[HSE06] B on Si's site near the interface of SiO2 on Si(001), 0.6 Å into the Si from interface 1 (remark: one site in one model; one charge is only metastable; this method missed its lab check): thermodynamic transition level ε(+1/0) relative to the Si valence band maximum = -0.40 eV
[HSE06] H-decorated P_Si near the (001) Si–HfSiO4 interface, 3.2 Å into the silicon from its upper (001) interface with HfSiO4 (interface 1) (remark: one site in one model; a metastable level; its depth differs with its charge; this method missed its lab check): thermodynamic transition level ε(+1/0) relative to the Si valence band maximum = 0.13 eV
[HSE06] K interstitial near the Si4O5N2–Si(001) interface, 0.3 Å into the Si from interface 2, bonded to 1 H + 2 N + 6 O at charge +1, bonded to 1 H + 2 N + 2 O + 2 Si at charge -1 (remark: one site in one model; a metastable level; includes a wider rearrangement of the stack; this method missed its lab check): thermodynamic transition level ε(0/-1) relative to the Si valence band maximum = 1.09 eV, CTL (0/-1) depth below the Si CBM = 0.04 eV, defect level (0/-1) above EV of a-Si4O5N2 = 3.30 eV, depth of the (0/-1) defect level below the conduction band edge of amorphous Si4O5N2 = 2.70 eV